DFT results

rhombohedral HfTa₂Nb₂Ge₅ [R3m, #160] | DFT-PBE | V/N 18.6 A^3/atom
rhombohedral TiSnSi₈C₁₀ [R3m, #160] | DFT-PBE (remark: doubtful: it includes the strain energy of another functional's geometry) | enthalpy of formation -0.06 eV atom⁻¹